LaY5As3P3 [Cm] was studied in AM05, where its D(E) averaged from about 0.4 eV below to about 0.4 eV above E_F equals 0.136 states/eV per atom.
Within r²SCAN, a neutral Cu-on-Ni antisite in NiCu3 [I4/mmm] (32-atom cell) is found to have a D(E) averaged from about 0.4 eV below to about 0.4 eV above E_F of 0.498 states/eV per atom.
Within PBEsol, Y8BTe4S3 [R-3m] is found to have a D(E) averaged from about 0.4 eV below to about 0.4 eV above E_F of 0.326 states/eV per atom.
Within HSE12, Pt substituting for Hf in 1T-HfTe2 [P-3m1] (1 in 9) (remark: doubtful: the average over energy may be far from the value at the Fermi level itself, and can even change the other way) is found to have a D(E) averaged from about 0.4 eV below to about 0.4 eV above E_F of 0.091 states/eV per atom.
Within HSE06, La2Pd4ZnAl3 [C222] (remark: doubtful: it relaxed to a cell whose proportions differ from the given one's by over 8%) is found to have a D(E) averaged from about 0.4 eV below to about 0.4 eV above E_F of 0.457 states/eV per atom.
Neutral antisite Pt on the P sublattice in Sc6PtP2Se3 [P-1] (calculated in a cell of 36 atoms) was studied in r²SCAN, where its D(E) averaged from about 0.4 eV below to about 0.4 eV above E_F equals 0.494 states/eV per atom.
Within r²SCAN, a neutral Pt-on-Mo antisite in W2Mo2Ir3Pt [Pmm2] (32-atom cell) is found to have a D(E) averaged from about 0.4 eV below to about 0.4 eV above E_F of 0.547 states/eV per atom.
Ir4AlIn2Sn3 [P2/m] was studied in HISS, where its D(E) averaged from about 0.4 eV below to about 0.4 eV above E_F equals 0.240 states/eV per atom and its alloy formation enthalpy from the P2/m parent compounds Ir4In3Sn3 and Ir4Al3Sn3 equals -22.79 meV/atom.
VPd6CuAu [Cm] was studied in LDA, where its D(E) averaged from about 0.4 eV below to about 0.4 eV above E_F equals 0.924 states/eV per atom, its spin polarisation of the electronic states near the Fermi level equals 14.41 % and its highest spin magnetic moment among all atomic sites equals 0.477 μ_B.
Within PBEsol, Fe substituting for Al in ordered Hf0.5Zr0.5In0.5Al0.5 [P4mm] (1 of 8 replaced) is found to have a D(E) averaged from about 0.4 eV below to about 0.4 eV above E_F of 0.697 states/eV per atom, a spin polarisation of the electronic states near the Fermi level of 5.12 % and a highest spin magnetic moment among all atomic sites of 1.523 μ_B.
Within r²SCAN+rVV10, Pd3NiSe6 [R3] (remark: doubtful) is found to have a D(E) averaged from about 0.4 eV below to about 0.4 eV above E_F of 0.474 states/eV per atom.
Within r²SCAN, a neutral native Sc interstitial in Sc2ZrGaN [P4/mmm] (calculated in a cell of 40 atoms) is found to have a D(E) averaged from about 0.4 eV below to about 0.4 eV above E_F of 0.559 states/eV per atom.
Within OFR2, Y3IrNi2Al3 [P-62m] is found to have a D(E) averaged from about 0.4 eV below to about 0.4 eV above E_F of 0.764 states/eV per atom.
SrNiCuZn [R3m] was studied in WC, where its D(E) averaged from about 0.4 eV below to about 0.4 eV above E_F equals 0.513 states/eV per atom.
Within PBEsol, a neutral He interstitial in Sr3AuSn3 [P-1] (28-atom cell) is found to have a D(E) averaged from about 0.4 eV below to about 0.4 eV above E_F of 0.323 states/eV per atom.
Ni substituting for Co in Rh2CoSb [I4/mmm] (1 in 8) was studied in r²SCAN, where its D(E) averaged from about 0.4 eV below to about 0.4 eV above E_F equals 0.378 states/eV per atom, its spin polarisation of the electronic states near the Fermi level equals -12.30 %, its total spin magnetic moment of the cell equals 17.36 μ_B and its highest spin magnetic moment among all atomic sites equals 1.999 μ_B.
Within r²SCAN, Rb substituting for Ba in BaPt3Cu2 [P6/mmm] (1 of 6 replaced) is found to have a D(E) averaged from about 0.4 eV below to about 0.4 eV above E_F of 0.529 states/eV per atom.
Within r²SCAN, Mn substituting for Rh in RhBiS2 [R-3m] (14.3% Mn) is found to have a D(E) averaged from about 0.4 eV below to about 0.4 eV above E_F of 0.224 states/eV per atom, a spin polarisation of the electronic states near the Fermi level of 32.67 %, a total spin magnetic moment of the cell of 3.715 μ_B and a highest spin magnetic moment among all atomic sites of 3.675 μ_B.
Within r²SCAN+SOC, V5Se4 [I4/m] is found to have a D(E) averaged from about 0.4 eV below to about 0.4 eV above E_F of 0.712 states/eV per atom.
Within LDA, Br substituting for Te in Sc2AsTe [R-3m] (1 in 7) is found to have a D(E) averaged from about 0.4 eV below to about 0.4 eV above E_F of 0.499 states/eV per atom.
Within HSE06, Au2In [Cmc21] is found to have a D(E) averaged from about 0.4 eV below to about 0.4 eV above E_F of 0.242 states/eV per atom.
A neutral Nb vacancy (next to 5 Nb and 3 Rh) in Nb4Rh [R-3m] (35-atom cell) was studied in HSE06, where its D(E) averaged from about 0.4 eV below to about 0.4 eV above E_F equals 0.668 states/eV per atom.
As substituting for Sn (4-fold site) in Sr2Mg4Sn3Ge [C222] (1 in 9) was studied in MS-B86bl, where its D(E) averaged from about 0.4 eV below to about 0.4 eV above E_F equals 0.253 states/eV per atom.
Within HSE06, a neutral Ti vacancy (site 1 of 2) in Ti2Ir3Rh3 [P-6m2] (calculated in a cell of 24 atoms) is found to have a D(E) averaged from about 0.4 eV below to about 0.4 eV above E_F of 0.480 states/eV per atom.